Calculated properties

At the r²SCAN+rVV10 level, SrPtSb-type BaPtAs shows a magnitude of the As quadrupole coupling constant of 95.4 MHz and a maximum arsenic nuclear quadrupole resonance (NQR) frequency of 47.7 MHz.
According to r²SCAN+U+rVV10, KCo2SbCl8 (space group R-3) has a magnitude of the Co quadrupole coupling constant of 8.61 MHz, a maximum cobalt nuclear quadrupole resonance (NQR) frequency of 1.85 MHz, a zz component of the Sb electric-field-gradient tensor in its principal axis system of -0.59 ×10²¹ V/m², an EFG asymmetry parameter η at the Sb site of 0.00, a magnitude of the Sb quadrupole coupling constant of 7.75 MHz and a maximum antimony nuclear quadrupole resonance (NQR) frequency of 2.32 MHz.
At the r2SCAN meta-GGA level, calcium palladium ruthenium oxide (Ca₂PdRuO₆) (space group C2/m, monoclinic) shows a magnitude of the Ru quadrupole coupling constant of 29.6 MHz and a maximum ruthenium nuclear quadrupole resonance (NQR) frequency of 7.92 MHz.
At the r²SCAN+U level, barium copper iridium oxide (Ba₂CuIr₃O₁₂) (space group P1̄, triclinic) shows a magnitude of the Cu quadrupole coupling constant of 62.5 MHz and a maximum copper nuclear quadrupole resonance (NQR) frequency of 31.5 MHz.
According to r2SCAN meta-GGA, intermetallic CaAgGa₂Al₂ (space group P3̄m1, trigonal) has a magnitude of the Al quadrupole coupling constant of 7.88 MHz and a maximum aluminum nuclear quadrupole resonance (NQR) frequency of 2.36 MHz.
At the r2SCAN meta-GGA level, PdCuGa (space group C2/m) shows a magnitude of the Cu quadrupole coupling constant of 9.21 MHz, a maximum copper nuclear quadrupole resonance (NQR) frequency of 4.61 MHz, a zz component of the Ga electric-field-gradient tensor in its principal axis system of 5.78 ×10²¹ V/m², an EFG asymmetry parameter η at the Ga site of 0.49, a magnitude of the Ga quadrupole coupling constant of 23.9 MHz and a maximum gallium nuclear quadrupole resonance (NQR) frequency of 12.4 MHz.
According to r2SCAN meta-GGA, actinium cadmium zirconium oxide (Ac₂CdZrO₆) (space group P2₁/c, monoclinic) has a magnitude of the Zr quadrupole coupling constant of 8.40 MHz and a maximum zirconium nuclear quadrupole resonance (NQR) frequency of 2.36 MHz.
According to r2SCAN meta-GGA, intermetallic MgPd₆Cu₂ (space group P3̄m1, trigonal) has a magnitude of the Cu quadrupole coupling constant of 1.90 MHz and a maximum copper nuclear quadrupole resonance (NQR) frequency of 0.951 MHz.
At the r2SCAN meta-GGA level, NaNiPaSe3 (space group Cmcm) shows a magnitude of the Ni quadrupole coupling constant of 8.91 MHz and a maximum nickel nuclear quadrupole resonance (NQR) frequency of 4.59 MHz.
At the r2SCAN meta-GGA level, RuO2F (space group Pnna) shows a magnitude of the O quadrupole coupling constant of 3.26 MHz, a maximum oxygen nuclear quadrupole resonance (NQR) frequency of 0.958 MHz, a zz component of the F electric-field-gradient tensor in its principal axis system of 14.0 ×10²¹ V/m² and an EFG asymmetry parameter η at the F site of 0.31.
At the r²SCAN+U level, Ce1 La1 Na2 O12 Ti4 (space group C2, monoclinic) shows a magnitude of the La quadrupole coupling constant of 40.3 MHz and a maximum lanthanum nuclear quadrupole resonance (NQR) frequency of 8.63 MHz.
According to r2SCAN meta-GGA, intermetallic Ti₃Ni₂Al₃ (space group P6̄2m, hexagonal) has a magnitude of the Ni quadrupole coupling constant of 9.27 MHz, a maximum nickel nuclear quadrupole resonance (NQR) frequency of 4.63 MHz, a zz component of the Al electric-field-gradient tensor in its principal axis system of -1.75 ×10²¹ V/m², an EFG asymmetry parameter η at the Al site of 0.86, a magnitude of the Al quadrupole coupling constant of 6.21 MHz and a maximum aluminum nuclear quadrupole resonance (NQR) frequency of 1.68 MHz.
According to r²SCAN+U, calcium magnesium vanadium oxide (CaMg₁₄VO₁₆) (space group P4/mmm, tetragonal) has a magnitude of the V quadrupole coupling constant of 0.184 MHz and a maximum vanadium nuclear quadrupole resonance (NQR) frequency of 0.039 MHz.
At the r2SCAN meta-GGA level, Nd2ONCl (space group P3m1) shows a magnitude of the N quadrupole coupling constant of 0.363 MHz, a maximum nitrogen nuclear quadrupole resonance (NQR) frequency of 0.273 MHz, a zz component of the Cl electric-field-gradient tensor in its principal axis system of 1.82 ×10²¹ V/m², an EFG asymmetry parameter η at the Cl site of 0.00, a magnitude of the Cl quadrupole coupling constant of 3.60 MHz and a maximum chlorine nuclear quadrupole resonance (NQR) frequency of 1.80 MHz.
At the r2SCAN meta-GGA level, magnesium nickel antimonide (MgNi₆Sb) (space group Pmm2, orthorhombic) shows a magnitude of the Sb quadrupole coupling constant of 29.3 MHz and a maximum antimony nuclear quadrupole resonance (NQR) frequency of 7.83 MHz.
According to r2SCAN meta-GGA, Hf2Ni2Ir (space group P4/mbm) has a magnitude of the Ni quadrupole coupling constant of 34.9 MHz and a maximum nickel nuclear quadrupole resonance (NQR) frequency of 17.7 MHz.